DFT results

At the r2SCAN on r2SCAN+rVV10 geometries level, the reaction Al-O + NH3 → Al-NH2 + H-O of one molecule with one Al-O bond in Al₂O₃ (amorphous) (averaged over 3 representative bonds) (remark: barely checked against measurements; a learned potential made the glass; probably about 0.2 eV too low, to judge by coupled cluster on molecules; the search is unsure in glasses with a metal; at some sites the attacked bond doesn't fully break; at some sites a higher saddle may lie on the way) shows a transition-state energy (relative to the free gas and the empty glass) of 2.72 eV.
At the r2SCAN+rVV10 level, the reaction HfCp(NMe2)3 → C11H22HfN3* + H* (by C-H scission; HfCp(NMe2)3 = (cyclopentadienyl)tris(dimethylamido)hafnium) at a full inhibitor layer of butylamine (bound by BuNH2 → C4H10N* + ½ H2; 2.5 per nm²) on bare Ru(0001) (1.57 nm² cell) (remark: not checked against measurements; the inhibitors move aside, over an unknown barrier) shows a transition-state energy (relative to the separated reactants) of 0.39 eV, an activation barrier (from the adsorbed state) of 1.27 eV, a shift of the transition-state energy by the inhibitor (inhibited less uninhibited surface, each at its best site) of 3.44 eV and a reaction energy (from the separated reactants to the adsorbed products) of -1.09 eV.
According to r2SCAN+rVV10, the reaction Hf(OtBu)4 → Hf(OtBu)3* + OtBu* (Hf(OtBu)4 = tetrakis(tert-butoxo)hafnium) at a full inhibitor layer of ethanol (bound by EtOH → C2H5O* + ½ H2; 6.7 per nm²) on W(110) (clean surface) (slab cell with a surface area of 1.48 nm²) (remark: not checked against measurements; from a constrained structure, not a true saddle) has a transition-state energy (relative to the separated reactants) of 6.23 eV, an activation barrier (from the adsorbed state) of 7.01 eV and a shift of the transition-state energy by the inhibitor (inhibited less uninhibited surface, each at its best site) of 9.13 eV.
According to r2SCAN+rVV10, the reaction [C6H4N3]* + Hf(NMe2)4 → NMe2* + [C6H4N3]Hf(NMe2)3 (Hf(NMe2)4 = tetrakis(dimethylamido)hafnium) at a full inhibitor layer of benzotriazole (bound by benzotriazole + NH2* → C6H4N3* + NH3; 3.4 per nm²), less one molecule per cell, on amorphous Si3N4 with 4.3 NH2 and 4.3 NH per nm² (1.16 nm² cell) (remark: not checked against measurements; from a constrained structure, not a true saddle; its edge-sharing tetrahedra may be unusually reactive; one patch of a glass that a learned potential made; the slab has a lower form; the top may be a constrained point on the way into the layer) has a transition-state energy (relative to the separated reactants) of 0.69 eV.
According to r2SCAN+rVV10, the reaction [C5H7O2]* + Ru(C6H6)(chd) → [C5H7O2]Ru(C6H6)* + chd (Ru(C6H6)(chd) = (benzene)(1,3-cyclohexadiene)ruthenium) at a full inhibitor layer of acetylacetone (enol) (bound by Hacac → C5H7O2* + ½ H2; 3.4 per nm²) on bare TiN(100) surface (slab cell with a surface area of 1.78 nm²) (remark: not checked against measurements; from a constrained structure, not a true saddle) has a transition-state energy (relative to the separated reactants) of 4.77 eV.
According to HSE06-D3(BJ)//r2SCAN+rVV10, the reaction O-H* + Ru(cymene)(chd) → O-Ru(chd)(cymene·H)* (Ru(cymene)(chd) = (1,3-cyclohexadiene)(p-cymene)ruthenium) at a full inhibitor layer of bis(dimethylamino)dimethylsilane (bound by SiMe2(NMe2)2 + H* → SiC4H12N* + C2H7N; 0.7 per nm²) on methylated amorphous SiO2 (a model of SiOCH), with 2.8 Si-CH3 and 1.4 OH per nm² (1.45 nm² cell) (remark: not checked against measurements; an unconfirmed saddle; one patch of a glass that a learned potential made; the slab may have a lower form) has a transition-state energy (relative to the separated reactants) of 1.09 eV, an activation barrier (from the adsorbed state) of 2.03 eV and a shift of the transition-state energy by the inhibitor (inhibited less uninhibited surface, each at its best site) of 0.25 eV.
According to RPBE//r2SCAN+rVV10, the reaction O-H* + Ta(NMe2)5 → O-Ta(NMe2)4* + HNMe2 (first ligand exchange) on amorphous HfO₂ surface bearing 6.7 OH groups per nm² (lateral cell area of 1.19 nm²) (remark: r2SCAN+rVV10 missed its lab check on barriers; a barrierless path may exist; one patch of a glass that a learned potential made) has a transition-state energy (relative to the separated reactants) of 1.69 eV, a reverse barrier (from the adsorbed products) of 0.43 eV and an overall barrier (largest rise from any state to a later one, desorption included) of 1.69 eV.
According to r2SCAN+rVV10, the reaction Si2Cl6 → Si2Cl5* + Cl* at a full inhibitor layer of butanethiol (bound by BuSH → C4H9S* + ½ H2; 6.1 per nm²) on Cu(111) (clean surface) (slab cell with a surface area of 1.48 nm²) (remark: not checked against measurements; a surface atom is drawn up, over an unknown barrier; from a constrained structure, not a true saddle; its electronic state is in doubt) has a transition-state energy (relative to the separated reactants) of 4.99 eV, an activation barrier (from the adsorbed state) of 5.31 eV and a shift of the transition-state energy by the inhibitor (inhibited less uninhibited surface, each at its best site) of 5.00 eV.